DFT results

Q: What does r²SCAN give for CrMn₂As₄ (C2/m, #12)?
A: The plasma frequency is 3.80 eV, the rms Fermi velocity is 5.70 ×10⁵ m/s, the resistivity times mean free path is 20.7 ×10⁻¹⁶ Ω m², the lowest plasma frequency is 3.15 eV, the highest plasma frequency is 4.59 eV and the resistivity times mean free path along best axis is 15.2 ×10⁻¹⁶ Ω m².

Task: estimate the r²SCAN result for niobium indium carbide (R3̄m, #166).
Answer: wavelength (dip in reflectance) 520 nm and reflectance (dip in reflectance) 47 %

Task: estimate the r²SCAN result for NbCuGa (P21/m).
Answer: plasma frequency 3.89 eV, rms Fermi velocity 4.63 ×10⁵ m/s, resistivity times mean free path 16.2 ×10⁻¹⁶ Ω m², lowest plasma frequency 3.38 eV, highest plasma frequency 4.22 eV and resistivity times mean free path along best axis 13.8 ×10⁻¹⁶ Ω m²

Task: estimate the r²SCAN result for Rb2SrAs2O6 (C2/m).
Answer: mean electron effective mass 0.98 m_e

Measurements on CdP2 (tetragonal) find a density of 4.19 g/cm³.
Q: What does r²SCAN give for CdP2 (I4122)?
A: The shear modulus is 28.5 GPa, the Young's modulus is 72.5 GPa, the Poisson ratio is 0.27, the density is 4.30 g/cm³, the hydrostatic bulk modulus is 51.8 GPa and the universal anisotropy index is 2.0.

Q: What does r²SCAN give for Ti₁₀Sn₃Sb₃ (P6̄2m, #189)?
A: The states at the Fermi level per eV per atom of its element (Ti 3d) is 0.77, the states at the Fermi level per eV per atom of its element (Sn 5s) is 0.004, the states at the Fermi level per eV per atom of its element (Sn 5p) is 0.050, the states at the Fermi level per eV per atom of its element (Sb 5s) is 0.004 and the states at the Fermi level per eV per atom of its element (Sb 5p) is 0.037.

Q: What does r²SCAN give for Na4PdU3N8 (C2/m)?
A: The nearest neighbours (U–N) is 2.09 Å, the nearest neighbours (Pd–N) is 2.18 Å and the nearest neighbours (Na–N) is 2.37 Å.

Q: What does r²SCAN+rVV10 give for Rb2MnS2 (Ibam)?
A: The electron mass (along a) is 0.39 m_e, the electron mass (along c) is 0.43 m_e and the electron mass (along b) is 0.44 m_e.

Task: estimate the r²SCAN shifted to the HSE06 gap result for BiNiIO₆ (P3̄1c, #163).
Answer: refractive index at 589 nm (across c) 2.28 and refractive index at 589 nm (along c) 2.23

Task: estimate the r²SCAN result for Ti2MnFePt2Ga2 (P-4m2).
Answer: interband ε2 (0.5 eV) 42, interband ε2 (0.75 eV) 39, interband ε2 (1 eV) 28, interband ε2 (1.25 eV) 28, interband ε2 (1.5 eV) 23 and interband ε2 (2 eV) 20

Task: estimate the r²SCAN+rVV10 result for La₆Bi₂PTe₃ (C2/m, #12).
Answer: nearest neighbours (La–P) 2.97 Å, nearest neighbours (La–Te) 3.21 Å and nearest neighbours (La–Bi) 3.22 Å

Q: What does r²SCAN+U give for Rb₄U₃NbO₁₂ (Im3̄m, #229)?
A: The volume is 15.5 Å³/atom.